[r²SCAN] amorphous In-Ga-Zn oxide (In:Ga:Zn = 1:4:1), O atom (bonded to 3 Ga; 2.78 Å from the defect) at an O vacancy (charge +2; the missing O was bonded to 2 Ga and 1 Zn; nearest metals Ga at 2.2 Å, Zn at 2.5 Å, Ga at 2.9 Å, Ga at 3.0 Å and Ga at 3.2 Å) (remark: not checked against measurements; a learned potential made the glass; includes a lasting rearrangement of the glass; without the cell's charged background, about 0.2 eV higher per unit of positive charge; with the core hole its sign may differ): initial-state O 1s binding-energy shift (relative to its element's mean in the defect-free film) = 0.65 eV, initial-state O 1s binding-energy shift (relative to the same atom without the defect) = 0.07 eV
[r²SCAN] amorphous ternary oxide containing indium and zinc in a mole ratio of 5 to 1, O atom (bonded to 4 In; 2.78 Å from the defect) at an O vacancy holding one H (charge +1; as H on metal; the missing O was bonded to 3 In and 1 Zn; nearest metals In at 2.1 Å, In at 2.2 Å, In at 2.6 Å, Zn at 3.3 Å and In at 3.4 Å) (remark: not checked against measurements; a learned potential made the glass; without the cell's charged background, about 0.2 eV higher per unit of positive charge; with the core hole its sign may differ): initial-state O 1s binding-energy shift (relative to its element's mean in the defect-free film) = 0.07 eV, initial-state O 1s binding-energy shift (relative to the same atom without the defect) = 0.12 eV
[r²SCAN] amorphous In-Ga-Zn-O (In:Ga:Zn = 1:2:1), O atom (bonded to 3 Ga; 3.92 Å from the defect) at an O vacancy holding one H (charge -1; as H on metal; the missing O was bonded to 1 In and 2 Ga; nearest metals Ga at 1.9 Å, Ga at 1.9 Å, Zn at 3.0 Å, Ga at 3.1 Å and Ga at 3.2 Å) (remark: not checked against measurements; a learned potential made the glass; it may ionize in a larger cell; metals trap two of the electrons, and in HSE06 such forms are almost never as stable as charge +1; includes a lasting rearrangement of the glass; without the cell's charged background, about 0.2 eV higher per unit of positive charge; with the core hole its sign may differ): initial-state O 1s binding-energy shift (relative to its element's mean in the defect-free film) = -0.61 eV, initial-state O 1s binding-energy shift (relative to the same atom without the defect) = 0.10 eV
[r²SCAN] amorphous ternary oxide containing indium and gallium in a mole ratio of 3 to 1, O atom (neighbours In at 2.10 Å (which has 5 O), In at 2.14 Å (5 O), In at 2.18 Å (5 O); 2.86 Å from the defect) at an O vacancy (charge +2; the missing O was bonded to 4 In; nearest metals In at 2.2 Å, In at 2.4 Å, In at 2.7 Å, In at 2.7 Å and In at 3.3 Å) (remark: not checked against measurements; a learned potential made the glass; includes a lasting rearrangement of the glass; without the cell's charged background, about 0.2 eV higher per unit of positive charge; with the core hole its sign may differ): initial-state O 1s binding-energy shift (relative to its element's mean in the defect-free film) = -0.29 eV, initial-state O 1s binding-energy shift (relative to the same atom without the defect) = -0.65 eV
[r²SCAN] amorphous In-Zn oxide (In:Zn = 1:5), O atom (bonded to 4 Zn; 2.92 Å from the defect) at an O vacancy holding two H (charge +2; as one H on metal and a hydroxyl; the missing O was bonded to 4 Zn; nearest metals Zn at 1.9 Å, Zn at 2.0 Å, Zn at 2.2 Å, Zn at 2.4 Å and Zn at 2.7 Å) (remark: not checked against measurements; a learned potential made the glass; without the cell's charged background, about 0.2 eV higher per unit of positive charge; with the core hole its sign may differ): initial-state O 1s binding-energy shift (relative to its element's mean in the defect-free film) = 0.20 eV, initial-state O 1s binding-energy shift (relative to the same atom without the defect) = 0.23 eV
[r²SCAN] amorphous ternary oxide containing gallium and zinc in a mole ratio of 2 to 1, O atom (bonded to 1 Ga and 2 Zn; 3.42 Å from the defect) at an O vacancy (charge +2; the missing O was bonded to 2 Ga and 1 Zn; nearest metals Zn at 1.9 Å, Ga at 2.5 Å, Ga at 2.8 Å, Ga at 2.8 Å and Ga at 3.2 Å) (remark: not checked against measurements; a learned potential made the glass; without the cell's charged background, about 0.2 eV higher per unit of positive charge; with the core hole its sign may differ): initial-state O 1s binding-energy shift (relative to its element's mean in the defect-free film) = -0.34 eV, initial-state O 1s binding-energy shift (relative to the same atom without the defect) = 0.00 eV
[r²SCAN] In2O3 in the amorphous phase, O atom (bonded to 4 In; 3.57 Å from the defect) at an O vacancy (charge 0; the missing O was bonded to 4 In; nearest metals In at 2.0 Å, In at 2.1 Å, In at 2.3 Å, In at 2.8 Å and In at 3.4 Å) (remark: not checked against measurements; a learned potential made the glass; the structure isn't a minimum in HSE06; it may ionize in a larger cell; with the core hole its sign may differ): initial-state O 1s binding-energy shift (relative to its element's mean in the defect-free film) = 0.21 eV, initial-state O 1s binding-energy shift (relative to the same atom without the defect) = 0.13 eV
[r²SCAN] amorphous In-Ga-Zn-O (In:Ga:Zn = 3:2:1), O atom (bonded to 2 In, 1 Ga and 1 Zn; 3.54 Å from the defect) at an O vacancy holding two H (charge +2; as one H on metal and a hydroxyl; the missing O was bonded to 2 In and 2 Ga; nearest metals Ga at 1.7 Å, In at 2.3 Å, In at 2.4 Å, Ga at 2.6 Å and In at 3.5 Å) (remark: not checked against measurements; a learned potential made the glass; without the cell's charged background, about 0.2 eV higher per unit of positive charge; with the core hole its sign may differ): initial-state O 1s binding-energy shift (relative to its element's mean in the defect-free film) = 0.33 eV, initial-state O 1s binding-energy shift (relative to the same atom without the defect) = 0.21 eV
[r²SCAN] amorphous In-Ga-Zn oxide (In:Ga:Zn = 2:3:1), O atom (bonded to 3 Ga; 2.24 Å from the defect) at an O vacancy holding one H (charge +1; as H on metal; the missing O was bonded to 1 In and 2 Ga; nearest metals Ga at 1.6 Å, In at 2.5 Å, Ga at 2.8 Å, Ga at 2.8 Å and In at 3.2 Å) (remark: not checked against measurements; a learned potential made the glass; includes a lasting rearrangement of the glass; without the cell's charged background, about 0.2 eV higher per unit of positive charge; with the core hole its sign may differ): initial-state O 1s binding-energy shift (relative to its element's mean in the defect-free film) = 0.62 eV, initial-state O 1s binding-energy shift (relative to the same atom without the defect) = 0.43 eV
[r²SCAN] amorphous ternary oxide containing indium and gallium in a mole ratio of 1 to 5, O atom (bonded to 2 Ga; 2.81 Å from the defect) at interstitial H (charge -1; as H on metal; nearest metals Ga at 1.6 Å, Ga at 2.3 Å, Ga at 2.4 Å, Ga at 2.8 Å and Ga at 3.0 Å) (remark: not checked against measurements; a learned potential made the glass; usually not the lowest form at this charge; without the cell's charged background, about 0.2 eV higher per unit of positive charge; with the core hole its sign may differ): initial-state O 1s binding-energy shift (relative to its element's mean in the defect-free film) = -1.37 eV, initial-state O 1s binding-energy shift (relative to the same atom without the defect) = -0.08 eV
[r²SCAN] amorphous ternary oxide containing gallium and zinc in a mole ratio of 1 to 5, O atom (bonded to 4 Zn; 2.66 Å from the defect) at interstitial H (charge -1; as H on metal; nearest metals Zn at 1.6 Å, Zn at 1.7 Å, Zn at 2.4 Å, Zn at 2.4 Å and Zn at 3.0 Å) (remark: not checked against measurements; a learned potential made the glass; usually not the lowest form at this charge; without the cell's charged background, about 0.2 eV higher per unit of positive charge; with the core hole its sign may differ): initial-state O 1s binding-energy shift (relative to its element's mean in the defect-free film) = 0.04 eV, initial-state O 1s binding-energy shift (relative to the same atom without the defect) = 0.23 eV
[r²SCAN] amorphous In-Ga-Zn-O (In:Ga:Zn = 1:1:2), O atom (bonded to 4 Zn; 2.97 Å from the defect) at an O vacancy holding two H (charge +2; as one H on metal and a hydroxyl; the missing O was bonded to 1 In, 1 Ga and 2 Zn; nearest metals Zn at 2.0 Å, Zn at 2.0 Å, In at 2.2 Å, Ga at 2.4 Å and Zn at 3.4 Å) (remark: not checked against measurements; a learned potential made the glass; without the cell's charged background, about 0.2 eV higher per unit of positive charge; with the core hole its sign may differ): initial-state O 1s binding-energy shift (relative to its element's mean in the defect-free film) = 0.24 eV, initial-state O 1s binding-energy shift (relative to the same atom without the defect) = 0.20 eV
[r²SCAN] amorphous ternary oxide containing indium and zinc in a mole ratio of 1 to 3, O atom (bonded to 2 In and 2 Zn; 3.00 Å from the defect) at an O vacancy holding one H (charge -1; as H on metal; the missing O was bonded to 1 In and 3 Zn; nearest metals Zn at 1.3 Å, In at 2.0 Å, Zn at 2.1 Å, Zn at 2.3 Å and Zn at 3.1 Å) (remark: not checked against measurements; a learned potential made the glass; it may ionize in a larger cell; metals trap two of the electrons, and in HSE06 such forms are almost never as stable as charge +1; without the cell's charged background, about 0.2 eV higher per unit of positive charge; with the core hole its sign may differ): initial-state O 1s binding-energy shift (relative to its element's mean in the defect-free film) = -0.12 eV, initial-state O 1s binding-energy shift (relative to the same atom without the defect) = -0.11 eV
[r²SCAN] amorphous In-Ga-Zn-O (In:Ga:Zn = 10:1:1), O atom (bonded to 2 In and 1 Ga; 2.68 Å from the defect) at interstitial H (charge +1; as a hydroxyl; nearest metals In at 2.7 Å, In at 2.7 Å, In at 2.9 Å, Zn at 3.1 Å and In at 3.1 Å) (remark: not checked against measurements; a learned potential made the glass; without the cell's charged background, about 0.2 eV higher per unit of positive charge; with the core hole its sign may differ): initial-state O 1s binding-energy shift (relative to its element's mean in the defect-free film) = -0.08 eV, initial-state O 1s binding-energy shift (relative to the same atom without the defect) = 0.00 eV
[r²SCAN] amorphous InGaZnO4 of low density (4.75 g/cm³), O atom (bonded to 1 In, 1 Ga and 1 Zn; 3.73 Å from the defect) at two interstitial H from a split H2 (charge 0; as one H on metal and a hydroxyl; the metals nearest to either H are Zn at 1.9 Å, In at 1.9 Å, Ga at 2.4 Å, In at 2.5 Å and Zn at 3.2 Å) (remark: not checked against measurements; a learned potential made the glass; with the core hole its sign may differ): initial-state O 1s binding-energy shift (relative to its element's mean in the defect-free film) = 0.27 eV, initial-state O 1s binding-energy shift (relative to the same atom without the defect) = 0.42 eV
[r²SCAN] amorphous In-Ga-Zn oxide (In:Ga:Zn = 1:3:6), O atom (bonded to 1 In and 2 Ga; 3.68 Å from the defect) at interstitial H (charge +1; as a hydroxyl; nearest metals Zn at 2.5 Å, Ga at 2.7 Å, In at 2.8 Å, Zn at 3.0 Å and Zn at 3.1 Å) (remark: not checked against measurements; a learned potential made the glass; without the cell's charged background, about 0.2 eV higher per unit of positive charge; with the core hole its sign may differ): initial-state O 1s binding-energy shift (relative to its element's mean in the defect-free film) = 0.45 eV, initial-state O 1s binding-energy shift (relative to the same atom without the defect) = 0.08 eV
[r²SCAN] amorphous Ga2O3, O atom (bonded to 3 Ga; 2.97 Å from the defect) at an O vacancy holding one H (charge +1; as H on metal; the missing O was bonded to 3 Ga; nearest metals Ga at 1.7 Å, Ga at 1.9 Å, Ga at 2.8 Å, Ga at 2.9 Å and Ga at 3.2 Å) (remark: not checked against measurements; a learned potential made the glass; without the cell's charged background, about 0.2 eV higher per unit of positive charge; with the core hole its sign may differ): initial-state O 1s binding-energy shift (relative to its element's mean in the defect-free film) = 0.42 eV, initial-state O 1s binding-energy shift (relative to the same atom without the defect) = 0.06 eV
[r²SCAN] amorphous ternary oxide containing gallium and zinc in a mole ratio of 1 to 1, O atom (bonded to 1 Ga and 2 Zn; 3.21 Å from the defect) at an O vacancy holding one H (charge -1; as H on metal; the missing O was bonded to 1 Ga and 3 Zn; nearest metals Ga at 1.8 Å, Zn at 2.6 Å, Zn at 2.6 Å, Zn at 2.7 Å and Ga at 2.8 Å) (remark: not checked against measurements; a learned potential made the glass; metals trap two of the electrons; includes a lasting rearrangement of the glass; without the cell's charged background, about 0.2 eV higher per unit of positive charge; with the core hole its sign may differ): initial-state O 1s binding-energy shift (relative to its element's mean in the defect-free film) = -0.37 eV, initial-state O 1s binding-energy shift (relative to the same atom without the defect) = 0.01 eV
[r²SCAN] amorphous ternary oxide containing indium and zinc in a mole ratio of 2 to 1, O atom (bonded to 3 In and 1 Zn; 3.75 Å from the defect) at interstitial H (charge -1; as a hydroxyl; nearest metals In at 2.4 Å, In at 2.7 Å, In at 2.7 Å, In at 2.8 Å and Zn at 2.8 Å) (remark: not checked against measurements; a learned potential made the glass; the structure isn't a minimum in HSE06; it may ionize in a larger cell; metals trap two of the electrons, and in HSE06 such forms are almost never as stable as charge +1; without the cell's charged background, about 0.2 eV higher per unit of positive charge; with the core hole its sign may differ): initial-state O 1s binding-energy shift (relative to its element's mean in the defect-free film) = -0.08 eV, initial-state O 1s binding-energy shift (relative to the same atom without the defect) = -0.09 eV
[r²SCAN] amorphous ternary oxide containing gallium and zinc in a mole ratio of 5 to 1, O atom (bonded to 3 Ga; 3.59 Å from the defect) at interstitial H (charge +1; as a hydroxyl; nearest metals Ga at 2.3 Å, Ga at 2.5 Å, Zn at 2.6 Å, Ga at 2.6 Å and Zn at 3.1 Å) (remark: not checked against measurements; a learned potential made the glass; without the cell's charged background, about 0.2 eV higher per unit of positive charge; with the core hole its sign may differ): initial-state O 1s binding-energy shift (relative to its element's mean in the defect-free film) = -0.50 eV, initial-state O 1s binding-energy shift (relative to the same atom without the defect) = -0.25 eV
[r²SCAN] amorphous In-Zn oxide (In:Zn = 1:1), O atom (bonded to 2 In and 2 Zn; 2.68 Å from the defect) at interstitial H (charge -1; as a hydroxyl; nearest metals Zn at 2.3 Å, In at 2.5 Å, Zn at 2.5 Å, Zn at 2.7 Å and In at 3.0 Å) (remark: not checked against measurements; a learned potential made the glass; it may ionize in a larger cell; metals trap two of the electrons, and in HSE06 such forms are almost never as stable as charge +1; includes a lasting rearrangement of the glass; without the cell's charged background, about 0.2 eV higher per unit of positive charge; with the core hole its sign may differ): initial-state O 1s binding-energy shift (relative to its element's mean in the defect-free film) = -0.06 eV, initial-state O 1s binding-energy shift (relative to the same atom without the defect) = -0.19 eV
[r²SCAN] amorphous ternary oxide containing indium and gallium in a mole ratio of 1 to 2, O atom (bonded to 2 In and 1 Ga; 3.12 Å from the defect) at an O vacancy (charge +2; the missing O was bonded to 2 In and 1 Ga; nearest metals Ga at 2.1 Å, In at 2.2 Å, In at 2.4 Å, Ga at 2.9 Å and Ga at 3.4 Å) (remark: not checked against measurements; a learned potential made the glass; without the cell's charged background, about 0.2 eV higher per unit of positive charge; with the core hole its sign may differ): initial-state O 1s binding-energy shift (relative to its element's mean in the defect-free film) = 0.02 eV, initial-state O 1s binding-energy shift (relative to the same atom without the defect) = -0.04 eV
[r²SCAN] amorphous ternary oxide containing indium and gallium in a mole ratio of 2 to 1, O atom (bonded to 2 In and 2 Ga; 3.99 Å from the defect) at interstitial H (charge -1; as a hydroxyl; nearest metals In at 2.6 Å, In at 2.6 Å, In at 2.6 Å, Ga at 2.8 Å and In at 2.9 Å) (remark: not checked against measurements; a learned potential made the glass; it may ionize in a larger cell; metals trap two of the electrons, and in HSE06 such forms are almost never as stable as charge +1; without the cell's charged background, about 0.2 eV higher per unit of positive charge; with the core hole its sign may differ): initial-state O 1s binding-energy shift (relative to its element's mean in the defect-free film) = -0.05 eV, initial-state O 1s binding-energy shift (relative to the same atom without the defect) = -0.19 eV
[r²SCAN] amorphous In-Ga-Zn-O (In:Ga:Zn = 1:1:4), O atom (bonded to 2 In and 2 Zn; 3.40 Å from the defect) at an O vacancy holding two H (charge +2; as one H on metal and a hydroxyl; the missing O was bonded to 1 In, 1 Ga and 2 Zn; nearest metals Ga at 1.9 Å, Zn at 2.0 Å, In at 2.6 Å, Ga at 3.3 Å and Zn at 3.5 Å) (remark: not checked against measurements; a learned potential made the glass; the structure isn't a minimum in HSE06; without the cell's charged background, about 0.2 eV higher per unit of positive charge; with the core hole its sign may differ): initial-state O 1s binding-energy shift (relative to its element's mean in the defect-free film) = 0.18 eV, initial-state O 1s binding-energy shift (relative to the same atom without the defect) = 0.16 eV
[r²SCAN] amorphous In-Ga-Zn-O (In:Ga:Zn = 3:1:2), O atom (bonded to 3 In and 1 Zn; to 4 In without the defect; 3.98 Å from the defect) at interstitial H (charge +1; as a hydroxyl; nearest metals Zn at 2.3 Å, Zn at 2.5 Å, Zn at 2.8 Å, Ga at 3.1 Å and Zn at 3.1 Å) (remark: not checked against measurements; a learned potential made the glass; without the cell's charged background, about 0.2 eV higher per unit of positive charge; with the core hole its sign may differ): initial-state O 1s binding-energy shift (relative to its element's mean in the defect-free film) = -0.02 eV, initial-state O 1s binding-energy shift (relative to the same atom without the defect) = 0.07 eV
[r²SCAN] amorphous In-Ga-Zn-O (In:Ga:Zn = 1:3:2), O atom (bonded to 2 Ga and 1 Zn; 3.35 Å from the defect) at an O vacancy holding one H (charge +1; as H on metal; the missing O was bonded to 2 In and 1 Ga; nearest metals In at 1.9 Å, In at 2.1 Å, Ga at 2.8 Å, Zn at 3.3 Å and Ga at 3.4 Å) (remark: not checked against measurements; a learned potential made the glass; without the cell's charged background, about 0.2 eV higher per unit of positive charge; with the core hole its sign may differ): initial-state O 1s binding-energy shift (relative to its element's mean in the defect-free film) = -0.15 eV, initial-state O 1s binding-energy shift (relative to the same atom without the defect) = 0.08 eV
[r²SCAN] amorphous ternary oxide containing indium and zinc in a mole ratio of 1 to 2, O atom (bonded to 2 In and 2 Zn; 2.54 Å from the defect) at an O vacancy (charge 0; the missing O was bonded to 2 In and 2 Zn; nearest metals Zn at 2.1 Å, Zn at 2.2 Å, In at 2.3 Å, In at 2.6 Å and Zn at 3.3 Å) (remark: not checked against measurements; a learned potential made the glass; with the core hole its sign may differ): initial-state O 1s binding-energy shift (relative to its element's mean in the defect-free film) = 0.03 eV, initial-state O 1s binding-energy shift (relative to the same atom without the defect) = 0.14 eV
[r²SCAN] amorphous ternary oxide containing gallium and zinc in a mole ratio of 1 to 2, O atom (bonded to 1 Ga and 2 Zn; 2.57 Å from the defect) at an O vacancy (charge +2; the missing O was bonded to 2 Ga and 2 Zn; nearest metals Zn at 2.1 Å, Ga at 2.5 Å, Ga at 2.6 Å, Ga at 2.6 Å and Zn at 2.7 Å) (remark: not checked against measurements; a learned potential made the glass; without the cell's charged background, about 0.2 eV higher per unit of positive charge; with the core hole its sign may differ): initial-state O 1s binding-energy shift (relative to its element's mean in the defect-free film) = -0.44 eV, initial-state O 1s binding-energy shift (relative to the same atom without the defect) = 0.07 eV
[r²SCAN] amorphous In-Ga-Zn-O (In:Ga:Zn = 2:1:3), O atom (bonded to 1 In and 2 Ga; 3.38 Å from the defect) at an O vacancy holding one H (charge +1; as H on metal; the missing O was bonded to 3 In; nearest metals In at 2.1 Å, In at 2.2 Å, In at 2.6 Å, Ga at 2.7 Å and Ga at 3.2 Å) (remark: not checked against measurements; a learned potential made the glass; without the cell's charged background, about 0.2 eV higher per unit of positive charge; with the core hole its sign may differ): initial-state O 1s binding-energy shift (relative to its element's mean in the defect-free film) = 0.00 eV, initial-state O 1s binding-energy shift (relative to the same atom without the defect) = 0.12 eV
[r²SCAN] amorphous In-Ga-Zn-O (In:Ga:Zn = 2:1:1), O atom (bonded to 2 In and 2 Zn; 3.09 Å from the defect) at an O vacancy holding one H (charge -1; as H on metal; the missing O was bonded to 2 In and 1 Ga; nearest metals In at 2.0 Å, In at 2.1 Å, Ga at 2.1 Å, Zn at 2.7 Å and Zn at 3.2 Å) (remark: not checked against measurements; a learned potential made the glass; it may ionize in a larger cell; metals trap two of the electrons, and in HSE06 such forms are almost never as stable as charge +1; without the cell's charged background, about 0.2 eV higher per unit of positive charge; with the core hole its sign may differ): initial-state O 1s binding-energy shift (relative to its element's mean in the defect-free film) = 0.30 eV, initial-state O 1s binding-energy shift (relative to the same atom without the defect) = 0.24 eV
[r²SCAN] amorphous In-Ga-Zn oxide (In:Ga:Zn = 5:1:6), O atom (bonded to 3 In and 1 Zn; 3.58 Å from the defect) at interstitial H (charge -1; as a hydroxyl; nearest metals Zn at 2.4 Å, In at 2.4 Å, Zn at 2.4 Å, In at 2.5 Å and Zn at 2.9 Å) (remark: not checked against measurements; a learned potential made the glass; the structure isn't a minimum in HSE06; it may ionize in a larger cell; metals trap two of the electrons, and in HSE06 such forms are almost never as stable as charge +1; without the cell's charged background, about 0.2 eV higher per unit of positive charge; with the core hole its sign may differ): initial-state O 1s binding-energy shift (relative to its element's mean in the defect-free film) = -0.07 eV, initial-state O 1s binding-energy shift (relative to the same atom without the defect) = 0.09 eV
[r²SCAN] amorphous In-Ga-Zn-O (In:Ga:Zn = 3:1:1), O atom (bonded to 3 In; 3.08 Å from the defect) at interstitial H (charge -1; as a hydroxyl; nearest metals Ga at 2.5 Å, In at 2.6 Å, In at 2.6 Å, Ga at 2.6 Å and In at 3.1 Å) (remark: not checked against measurements; a learned potential made the glass; metals trap two of the electrons, and in HSE06 such forms are almost never as stable as charge +1; without the cell's charged background, about 0.2 eV higher per unit of positive charge; with the core hole its sign may differ): initial-state O 1s binding-energy shift (relative to its element's mean in the defect-free film) = -0.15 eV, initial-state O 1s binding-energy shift (relative to the same atom without the defect) = -0.01 eV